r²SCAN with half a core hole predicts that an O atom (neighbours Ga at 1.86 Å (which has 4 O), Ga at 1.98 Å (5 O), In at 2.18 Å (6 O), In at 2.26 Å (5 O); 3.97 Å from the defect) at an O vacancy (charge 0; the missing O was bonded to 2 In and 1 Ga; nearest metals In at 1.7 Å, In at 1.9 Å, Ga at 2.6 Å, Ga at 3.1 Å and Ga at 3.4 Å) in a-In–Ga–Zn–O with cation ratio In:Ga:Zn = 3:2:1 (broadened by 1 eV, energy scale aligned to the experimental peak of ZnO) (remark: such values missed their lab check; a learned potential made the glass) has an onset of the O K-edge absorption (where the cross-section reaches 0.25 Mb) of 532.57 eV, a centroid of the O K-edge absorption (over 528 to 548 eV) of 539.14 eV, a peak energy of the O K-edge absorption (1st of 4 peaks) of 535.1 eV, a peak energy of the O K-edge absorption (2nd of 4 peaks) of 538.6 eV, a peak energy of the O K-edge absorption (3rd of 4 peaks) of 540.1 eV and a peak energy of the O K-edge absorption (4th of 4 peaks) of 541.6 eV. DFT (r2SCAN) gives In diffusion along the Σ5 (210)[001] symmetric tilt grain boundary in fcc Ir (remark: this method missed its lab check) a segregation energy from its most stable site in bulk Ir (negative if bound) of -1.12 eV. DFT-PBEsol gives the band of the torsion of NH2 bonded to Hf (2 modes per cell) at the reacting site after the step N-H* + N-Hf(NH2)3* → (N)2Hf(NH2)2* + NH3 (earlier: HfCl4 binds at N-H and loses Cl as HCl, then NH3 replaces the grafted group's Cl with NH2, releasing HCl (three times)) on β-Si3N4(0001) with 6.0 NH2 and 6.0 NH per nm² (1.5 nm² cell) (remark: such values missed their lab check in r2SCAN+rVV10; the product may have lower forms; less sure, as it couples to atoms that were held) a harmonic wavenumber (intensity-weighted mean) of 407 cm-1. G0W0@ωB97X-D3(BJ)//ωB97X-D3(BJ) gives gaseous n-C3F7 (name: heptafluoropropyl radical) (remark: not checked against measurements) a binding energy of occupied level 1 (counted from the highest, with levels of like energy grouped) of 10.6 eV, a binding energy of occupied level 2 (counted from the highest, with levels of like energy grouped) of 14.1 eV, a binding energy of occupied level 3 (counted from the highest, with levels of like energy grouped) of 14.4 eV, a binding energy of occupied level 4 (counted from the highest, with levels of like energy grouped) of 15.8 eV, a binding energy of occupied level 5 (counted from the highest, with levels of like energy grouped) of 16.1 eV and a binding energy of occupied level 6 (counted from the highest, with levels of like energy grouped) of 16.6 eV. optB86b-vdW on r²SCAN geometries predicts that vacancy-assisted Fe migration in trimolybdenum silicide (Pm-3n) (on the Mo sublattice, in a pair with one Mo vacancy) (remark: the same calculation in r2SCAN missed its lab check; an upper bound) has an activation energy of diffusion at a fixed vacancy concentration of 2.00 eV. ωB97M-V/SMD//B3LYP-D4 with no outer waters gives [Ni(NH3)4(H2O)2]³⁺(aq) (geometry: octahedral, multiplicity: 2) a Wiberg bond order from Ni to ammonia of 0.40, a lowest Wiberg bond order from Ni to water of 0.16 and a highest Wiberg bond order from Ni to water of 0.17. HISS predicts that a C-for-O substitution in alpha-alumina (total spin moment of 0 μB in the +6 charge state and 1 μB in the +5 charge state, with a metastable structure in the +5 charge state) (remark: it has rearranged away from the named sites; one charge is never the lowest (negative U); the same atoms are lower as another defect; an unsure charge correction; such values missed their lab check) has a relaxation energy (charge +6, from the geometry of charge +5) of 1.90 eV, a Huang Rhys factor (charge +6, from the geometry of charge +5) of 42, an effective phonon energy (charge +6, along the +6/+5 configuration coordinate) of 39 meV, a relaxation energy (charge +5, from the geometry of charge +6) of 2.03 eV, a Huang Rhys factor (charge +5, from the geometry of charge +6) of 42 and an effective phonon energy (charge +5, along the +6/+5 configuration coordinate) of 43 meV. RPBE//r²SCAN+rVV10 predicts that the reaction O-AlMe(OiPr)* + H2O → O-Al(OH)(OiPr)* + CH4 (co-reactant's ligand exchange; following O-H* + AlMe2(OiPr) → O-AlMe(OiPr)* + CH4; the grafted Al is bonded to two O of the surface) on hydroxylated m-ZrO2(-111) surface with 4.5 nm⁻² of bridging OH (periodic cell with a 1.33 nm² cross section) (remark: not checked against measurements) has a reaction energy (from the separated reactants to the separated products) of -1.23 eV, a reaction energy (from the separated reactants to the separated products, at the best site found) of -1.36 eV, a reaction energy (from the separated reactants to the adsorbed products, before desorption) of -1.13 eV and a desorption energy of the gaseous product of -0.10 eV. DFT (r2SCAN) gives a Sb-for-Ti substitution in RuTi (Pm-3m) (remark: not checked against measurements) a solution energy (against bulk Sb and bulk Ti) of 1.17 eV. rev-vdW-DF2 gives outward F diffusion at Mo(100) (8 F adatoms per cell (10.1 per nm²), the least tightly bound one going from its lowest-energy absorbed state 2.15–4.3 Å deep to the lowest-energy one up to 2.15 Å deep, the rest staying on the surface) (remark: not checked against measurements; not the effective barrier, as the route passes a lower minimum that would trap the atom) an energy of the saddle point relative to the starting site (without zero-point energy) of 0.07 eV. hybrid DFT (HSE06) predicts that an O-for-P substitution next to a Ga monovacancy in gallium phosphide (charge 0, spin 1, about C3v symmetry, nucleus: P with 4 Ga at 2.36 to 2.39 Å, 3.93 Å from the atom with the most spin, mean of 6 alike) (remark: the isotropic part lacks core polarization) has a principal ³¹P hyperfine value (smallest in size) of 5.67 MHz, a principal ³¹P hyperfine value (middle in size) of 6.00 MHz and a principal ³¹P hyperfine value (largest in size) of 29.5 MHz. DFT (r2SCAN) gives an Sb atom inserted into amorphous Ru70Ta30 (optimized from starting points in the largest free-volume pockets, avg. over sites) (remark: a learned potential made the glass) a Bader charge of Sb (at the easiest hop's saddle) of -0.08 e, a Bader volume of Sb (at the easiest hop's saddle) of 18.6 Å³, a magnetic moment of Sb (at the easiest hop's saddle) of 0 μB and a distance from Sb to its nearest atom (at the easiest hop's saddle) of 2.55 Å. DD-r²SCAN predicts that a N-for-As substitution next to an As monovacancy in gallium arsenide (total spin moment of 1 μB in the 0 charge state and 0 μB in the -1 charge state, with a metastable structure in the 0 charge state) (remark: one charge is never the lowest (negative U); such values missed their lab check) has a vertical emission energy if radiative (electron capture at charge 0) of 0.06 eV and a vertical photoionization energy (hole release from charge 0) of 1.29 eV. HSE06 ΔSCF on r²SCAN+rVV10 geometries predicts that an F atom (bonded to Si of the surface; F-surface Si 1.61 Å) of reacted XeF2 (split into Xe (with no bond to the surface) and 2 × F (on Si)) on Si(111), with one Cl on each top Si atom (coverage 0.87 per nm²) (remark: its lab check passed, but had no case like this; other products may be lower) has a core-level F 1s binding energy (from the vacuum level of the adsorbate-free surface, calibrated to one measured line) of 690.35 eV. DFT (r2SCAN) predicts that interstitial O near the Si(110)/SiO2 interface (3.2 Å into the amorphous SiO2 from interface 1, bonded to 2 Si at charge 0, bonded to 1 H + 1 Si at charge -2) (remark: one site in one model; shallow levels aren't counted) has a stable charge across the gap of Si of 0.00 e. PBEsol on rescaled r²SCAN geometries predicts that He at an interstitial site in platinum (Fm-3m) (in a 1 bar helium atmosphere, barring compound formation) (remark: not checked against measurements; run without spin, though r2SCAN would give the crystal moments) has a log10 of the solubility in He atoms per host atom (100 °C) of -75.1, a log10 of the solubility in He atoms per host atom (400 °C) of -44.1 and a log10 of the solubility in He atoms per host atom (800 °C) of -29.7. r²SCAN with semicore states gives an O atom (bonded to 1 Ga and 3 Zn at 1.87 to 2.23 Å) in amorphous oxide of Ga and Zn in the atomic ratio 1:1 (sample 3, generated by quenching, no defect introduced) (remark: such values missed their lab check; a learned potential made the glass) a quadrupole coupling C_Q of ¹⁷O of -2.47 MHz. PBE0-D3(BJ)//ωB97X-D3(BJ) predicts that the gas-phase protolysis SiHCl2F + HF → SiHClF2 + HCl (remark: the same calculation in ωB97M-V missed its lab check on activation energies) has an activation enthalpy at 298 K (from separated reactants, singlet path) of 95.0 kJ/mol. DD-PBE0 on HSE06 geometries predicts that an Ag-for-Si substitution in 4H-silicon carbide (4H polytype, charge +1, spin 1, on the hexagonal site of Si, about C1 symmetry, nucleus: Si with 4 C at 1.85 to 1.88 Å, 1.85 Å from the atom with the most spin) has a net spin on the atom (in its Voronoi cell) of 0.009 electrons. RPBE on r²SCAN geometries gives interstitial Sb in Ta2C (P-3m1) (remark: not checked against measurements; it pushes an atom of C off its site) a solution energy (against bulk Sb) of 8.37 eV. harmonic transition-state theory on optB88-vdW//rev-vdW-DF2 predicts that the reaction Rh(CH2CHCH2)(CO)2* + H* → Rh(CO)2* + CH3CHCH2* on Rh(211) precovered with 11.2 H per nm² (simulation cell of 1.07 nm² in the surface plane) (remark: the same calculation in rev-vdW-DF2 missed its lab check on clean surfaces' barriers; the layer rearranges into a higher form than its reference, and a lower one may exist; the barrier may be too low, as DFT didn't follow the whole path; DFT didn't follow the whole path; may be too fast, as any rise to the separated fragments isn't counted) has a log10 of the forward rate constant in s⁻¹ (200 °C, per site at unit coverages) of 4.5, a log10 of the forward rate constant in s⁻¹ (300 °C, per site at unit coverages) of 6.1 and a log10 of the forward rate constant in s⁻¹ (400 °C, per site at unit coverages) of 7.2. RPBE//r²SCAN+rVV10 gives the removal of one surface atom as GeCl2(g) on monolayer H-terminated Ge(111) (one H per top Ge atom) after adsorbing 4.8 HCl molecules per nm² (lateral cell area of 1.25 nm²) (remark: not checked against measurements; a rebuilt layer, which a real surface needn't reach; an upper bound) a removal energy (at the easiest site found, with any ligands taken from the surface) of 1.40 eV. DFT (r2SCAN) predicts that Ar at the Σ13 (320)[001] symmetric tilt grain boundary in fcc Cu (most stable site, one solute atom per 0.69 nm²) has a shortest Ar-Cu distance from the solute of 2.70 Å, a Bader charge of the Ar solute of -0.12 e and a Voronoi volume of the Ar solute of 16.3 Å³. DFT (r2SCAN) predicts that an excess argon atom in a-WSi2 (in one cell, at the highest saddle of the easiest endless path, with nearby atoms W 2.59, Si 2.61, Si 2.62, Si 2.65, Si 2.70, W 3.21, W 3.32 Å away, without zero-point energy) (remark: not checked against measurements; for H in metallic glasses such barriers are mostly above the measured ones; a learned potential made the glass) has an activation energy of permeation (per atom, from Ar gas) of 8.52 eV. rev-vdW-DF2 predicts that SiH3SiH2SiH2 coadsorbed with a pre-existing CH3 adlayer (10.3 per nm²) on Si-terminated C54-TiSi2(111) (simulation cell of 1.36 nm² in the surface plane) (remark: the surface itself rearranges; the layer rearranges into a higher form than its reference, and a lower one may exist; the layer has a lower arrangement that the search missed; may include a further rebuilding of the surface) has a shortest bond from adsorbate Si to surface Si of 2.46 Å, a longest Si-H bond length within the adsorbate of 1.51 Å and a longest Si-Si bond length within the adsorbate of 2.37 Å. r²SCAN+rVV10 predicts that GeH4 adsorbed on hydroxylated β-Ga2O3(010) with 5.8 terminal OH and 5.8 bridging OH per nm² (molecular adsorption, coverage 0.73 nm⁻²) has a shortest nonbonded distance from adsorbate H to surface Ga of 2.47 Å and a largest change in Ge-H bond length on adsorption of 0.012 Å. HSE06 at r²SCAN's lattice gives a Si-for-Y substitution next to an O monovacancy in bixbyite yttrium oxide (charge +1, C1 symmetry, local vibrational mode: the highest of 3) (remark: its lab check passed, but had no case like this) a harmonic wavenumber of 694 cm-1. HSE06 on r²SCAN geometries predicts that a Zn atom (bonded to 4 O and 1 H; to 4 O without the defect; 1.97 Å from the defect) at an O vacancy with one H 2.2 Å away (charge -1; as H on metal; the missing O was bonded to 3 In and 1 Ga; the metals nearest to the vacant site are Ga at 1.6 Å, In at 2.2 Å, In at 2.5 Å, In at 2.5 Å and Ga at 3.4 Å) in a-In–Ga–Zn–O with cation ratio In:Ga:Zn = 2:1:2 (remark: such values missed their lab check; a learned potential made the glass; it may ionize in a larger cell; metals trap two of the electrons, and in HSE06 such forms are almost never as stable as charge +1) has a quadrupole coupling C_Q of ⁶⁷Zn of 25.7 MHz. optB88-vdW//rev-vdW-DF2 predicts that the reaction WCl6* → WCl5* + Cl* on Si-terminated tetragonal WSi2(112) precovered with 14.5 Si per nm² (1.24 nm² cell) (remark: this method puts whole depositions too far uphill; the layer rearranges into a lower form than its reference; an adsorbed state may be short-lived; the surface itself rearranges; the search may have missed a lower arrangement of the layer) has a reaction energy (each species adsorbed separately) of -1.70 eV. ωB97M-V//ωB97X-D3(BJ) predicts that gaseous Co(CF3)(CO)3 (name: tricarbonyl(trifluoromethyl)cobalt) (remark: a ground state's spin is unsure) has a Co 3d share of the orbital emptied by vertical ionization of 88 %, a Co 4s share of the orbital emptied by vertical ionization of 8 % and a root-mean-square radius of the orbital emptied by vertical ionization of 0.9 Å. r²SCAN+rVV10 gives a neutral Ga atom on In's site in clean InSb(110) (1.80 nm² cell) a Bader charge of the Ga atom (in the top atomic layer) of 0.33 e, a Bader charge of the Ga atom (in the second atomic layer) of 0.37 e, a Bader charge of the Ga atom (in the third atomic layer) of 0.39 e, a Bader charge of the Ga atom (in the fourth atomic layer) of 0.40 e and a Bader charge of the Ga atom (in the sixth atomic layer) of 0.41 e. DFT (r2SCAN) predicts that an O atom (neighbours Ga at 1.91 Å (which has 5 O), In at 2.07 Å (5 O), In at 2.17 Å (5 O); 2.17 Å from the defect) at an O vacancy (charge 0; the missing O was bonded to 3 In and 1 Ga; nearest metals In at 1.8 Å, In at 2.0 Å, Ga at 2.1 Å, In at 2.7 Å and Ga at 3.7 Å) in amorphous In-Ga oxide (In:Ga = 3:1) (remark: such values missed their lab check; a learned potential made the glass; it may ionize in a larger cell) has a quadrupole coupling C_Q of ¹⁷O of 6.30 MHz and a field-gradient asymmetry η of 0.28.